Simulation summary

PdAl2F6 (space group Fm-3m, cubic) | SevenNet-l3i5 (machine-learned potential) | min. optical phonon freq. at Γ (imag. as negative): -197.8 cm-1
Sn2AsS (space group R-3m, rhombohedral), -3.6% uniaxial strain along [11-20] | HSE06 | min. optical phonon freq. at Γ (imag. as negative): -62.87 cm-1
InGa2Al2As5 (space group I-4m2, tetragonal), +3% uniaxial strain along [110], other dimensions held | GFN1-xTB (tight binding) | min. optical phonon freq. at Γ (imag. as negative): 33.89 cm-1
AgAu (space group Pmma), on the lattice of PdAu | r²SCAN | min. optical phonon freq. at Γ (imag. as negative): 60.73 cm-1
Nb2Fe (space group P-3m1, trigonal), on the lattice of Nb2Ru | r²SCAN | min. optical phonon freq. at Γ (imag. as negative): 141.6 cm-1
ScTiRuFe (space group F-43m, cubic), on the lattice of ScZrRuFe | r²SCAN (remark: doubtful) | min. optical phonon freq. at Γ (imag. as negative): 145.8 cm-1
ordered Ba0.5Sr0.5Au (space group P4/mmm, tetragonal) | PET-OMat-S (machine-learned potential) | min. optical phonon freq. at Γ (imag. as negative): 47.32 cm-1
Cd4STe3 (space group Amm2) | PBEsol | min. optical phonon freq. at Γ (imag. as negative): 27.24 cm-1
In5GaAs6 (space group P-4m2, tetragonal) | PBEsol | min. optical phonon freq. at Γ (imag. as negative): 38.21 cm-1 | κ_L (⊥ c, 300 K): 15.17 W m-1 K-1
CaMgZn2Al (space group I-4m2), -1.5% biaxial strain in the (001) plane | r²SCAN | min. optical phonon freq. at Γ (imag. as negative): 112.2 cm-1
TaPt6Al (space group P4/mmm, tetragonal) | PET-OMat-S (machine-learned potential) | min. optical phonon freq. at Γ (imag. as negative): 82.13 cm-1
ScAg5 (space group F-43m, cubic) | PBEsol | min. optical phonon freq. at Γ (imag. as negative): -26.01 cm-1